First-principles data

formula  space group  method  formation energy [eV/atom]  experiment
monoclinic PaCrSr₂S₆  P2₁/c  r2SCAN  -1.88  -
monoclinic BTO  C2/c  r2SCAN  -3.29  BaTiO3 (P4mm): formation enthalpy -1659.8 kJ/mol, or -3.4405 eV/atom (298 K)
monoclinic NH₄C₂HO₄  P2₁/c  r2SCAN+rVV10  -0.91  -
MnRuP  P-62m  r2SCAN  -0.66  -
Tm5Os4Ge10  P4/mbm  r2SCAN  -0.59  -
Cu2U3O8(CO3)2(OH)2·4H2O  P-1  r2SCAN+rVV10  -1.81  -
monoclinic ReEuSr₂O₆  C2/m  r2SCAN  -2.73  -
Mn5PdPt6  Immm  r2SCAN  -0.67  -
tetragonal Zn₄Ta₃  I4/mmm  r2SCAN  -0.04  -
hexagonal Ni₂La₂GeSi  P-6m2  r2SCAN  -0.73  -
orthorhombic Ba₂OS  Cmc2₁  r2SCAN+rVV10  -2.51  -
tetragonal AgTbSe₂  I4₁md  r2SCAN  -1.40  -
KTlBe2F8  C2/m  r2SCAN  -2.92  -
tetragonal Sn₃GaRh₄Sr₂  P-4m2  r2SCAN  -0.68  -
monoclinic Ag₂TmErS₄  P2/m  r2SCAN+rVV10  -1.55  -
tetragonal VNa₂PN₄  I-4  r2SCAN  -0.85  -